Crystal & Symmetry & System & Theory & Remark & Result \\
\hline
Sb₂SrZn₂ & P-3m1 & neutral Sr monovacancy, 30-atom cell & PBE+D3 & - & near-Fermi-level density of states (DOS, window half-width ≈ 0.4 eV) 0.220 states/eV per atom \\
Au₂Ge₂LiNa & Imm2 & neutral Au monovacancy, 24-atom cell & DFT-PBEsol & - & near-Fermi-level density of states (DOS, window half-width ≈ 0.4 eV) 0.284 states/eV per atom \\
B₂MgSi₂ & P2₁/c & neutral Si monovacancy, 30-atom cell & DFT-PBEsol & - & near-Fermi-level density of states (DOS, window half-width ≈ 0.4 eV) 0.325 states/eV per atom \\
HfN₃Zr₂ & P-3m1 & C dopant on a N site (next to 6 Zr), 8.33% C & DFT-PBE & - & near-Fermi-level density of states (DOS, window half-width ≈ 0.4 eV) 0.304 states/eV per atom \\
GeSiW & Pmmn & - & DFT-PBEsol & - & near-Fermi-level density of states (DOS, window half-width ≈ 0.4 eV) 0.219 states/eV per atom \\
ScNi6C2Te2 & Pm & - & DFT (LDA) & - & near-Fermi-level density of states (DOS, window half-width ≈ 0.4 eV) 0.576 states/eV per atom \\
MoSe₃TaTe & P3m1 & neutral Mo on the Te site, 24-atom cell & rev-vdW-DF2 & - & near-Fermi-level density of states (DOS, window half-width ≈ 0.4 eV) 0.251 states/eV per atom \\
epsilon-CW₂ & - & - & DFT-PBEsol & - & near-Fermi-level density of states (DOS, window half-width ≈ 0.4 eV) 0.546 states/eV per atom \\
PbSiSn2 & Cm & - & DFT-PBEsol & - & near-Fermi-level density of states (DOS, window half-width ≈ 0.4 eV) 0.139 states/eV per atom; energy relative to the composition-weighted average of SiSn and PbSn in their Cm forms 53.86 meV atom⁻¹ \\
Ti3Pd5 & P4/mmm & In substituting for Pd (next to 5 Pd and 5 Ti), 1 in 20 & DFT-PBE & - & near-Fermi-level density of states (DOS, window half-width ≈ 0.4 eV) 0.793 states/eV per atom \\
PdAu & R-3m & under -0.5% of biaxial strain in the (0001) plane ({111} on the underlying cubic axes) & DFT-PBE & doubtful & near-Fermi-level density of states (DOS, window half-width ≈ 0.4 eV) 0.612 states/eV per atom \\
HfTa4C5 & R-3m & N substituting for C (site 1 of 3), 1 in 20 & DFT-PBEsol & - & near-Fermi-level density of states (DOS, window half-width ≈ 0.4 eV) 0.283 states/eV per atom \\
NbS₄W & P-3m1 & In dopant on a W site, 25% In & DFT (LDA) & doubtful & near-Fermi-level density of states (DOS, window half-width ≈ 0.4 eV) 0.426 states/eV per atom \\
ε-H₂Hf & I4/mmm & neutral Hf monovacancy, 48-atom cell & optB86b-vdW & - & near-Fermi-level density of states (DOS, window half-width ≈ 0.4 eV) 0.209 states/eV per atom \\
Ni₂RuSi₆ & Immm & neutral Ru self-interstitial, 36-atom cell & DFT-PBEsol & - & near-Fermi-level density of states (DOS, window half-width ≈ 0.4 eV) 0.233 states/eV per atom \\
MoTaW & I4mm & - & DFT-PBEsol & - & near-Fermi-level density of states (DOS, window half-width ≈ 0.4 eV) 0.428 states/eV per atom \\
Ag₁₁CuSn₄ & Fmm2 & Ga dopant on a Sn site (site 1 of 2), 1 in 8 & DFT-PBE & - & near-Fermi-level density of states (DOS, window half-width ≈ 0.4 eV) 0.282 states/eV per atom \\
MoNbS₂Se₂ & P-6m2 & neutral Mo monovacancy, 24-atom cell & GFN1-xTB (tight binding) & - & near-Fermi-level density of states (DOS, window half-width ≈ 0.4 eV) 0.828 states/eV per atom \\
Al₄Ni₃ & P-1 & neutral Ni monovacancy (8-fold site), 35-atom cell & DFT-PBE & - & near-Fermi-level density of states (DOS, window half-width ≈ 0.4 eV) 0.496 states/eV per atom \\
PtSe₄Ti & P-3m1 & - & DFT-PBE & - & near-Fermi-level density of states (DOS, window half-width ≈ 0.4 eV) 0.300 states/eV per atom \\
BiNaY & I4/mmm & Mg dopant on a Bi site, 10% Mg & DFT (r2SCAN) & - & near-Fermi-level density of states (DOS, window half-width ≈ 0.4 eV) 0.523 states/eV per atom \\
CGeSi₂ & R3m & neutral Ge on the C site (site 1 of 2), 32-atom cell & DFT-PBEsol & - & near-Fermi-level density of states (DOS, window half-width ≈ 0.4 eV) 0.205 states/eV per atom \\
cubic perovskite BiKO₃ & Pm-3m & - & DFT-PBE & doubtful & near-Fermi-level density of states (DOS, window half-width ≈ 0.4 eV) 0.336 states/eV per atom \\
B2 AlIr & - & neutral Ir monovacancy, 32-atom cell & DFT-PBEsol & doubtful & near-Fermi-level density of states (DOS, window half-width ≈ 0.4 eV) 0.204 states/eV per atom \\
AgCd₅In₂ & I4/mmm & - & vdW-DF-C09 & - & near-Fermi-level density of states (DOS, window half-width ≈ 0.4 eV) 0.342 states/eV per atom \\
N₃Ti₂Zr & P-3m1 & - & DFT (LDA) & - & near-Fermi-level density of states (DOS, window half-width ≈ 0.4 eV) 0.369 states/eV per atom \\
Te₂Zr & P-3m1 & Br dopant on a Te site, under -0.75% of biaxial strain in the (0001) plane, 5.56% Br & PBE+D3(BJ) & doubtful: the k-mesh, or the interpolation on it, may be too coarse & near-Fermi-level density of states (DOS, window half-width ≈ 0.4 eV) 0.371 states/eV per atom \\
GeSi & C2/c & - & GFN1-xTB (tight binding) & - & near-Fermi-level density of states (DOS, window half-width ≈ 0.4 eV) 0.216 states/eV per atom \\
PtSSe & P3m1 & N dopant on a S site (site 4 of 4), 8.33% N & DFT-PBE & - & near-Fermi-level density of states (DOS, window half-width ≈ 0.4 eV) 0.184 states/eV per atom \\
ThAsTe & P4/nmm & - & DFT-PBEsol & - & near-Fermi-level density of states (DOS, window half-width ≈ 0.4 eV) 0.310 states/eV per atom; Hill shear modulus 40.93 GPa; Young's modulus (Voigt–Reuss–Hill average) 105.8 GPa; elastic stiffness c11 128.3 GPa; elastic stiffness c12 66.14 GPa; elastic stiffness c13 62.01 GPa \\
MoW & P2/m & - & revTPSS & - & near-Fermi-level density of states (DOS, window half-width ≈ 0.4 eV) 0.540 states/eV per atom \\
Na2Ti2Sb2O & I4/mmm & - & DFT-PBEsol & - & near-Fermi-level density of states (DOS, window half-width ≈ 0.4 eV) 0.489 states/eV per atom \\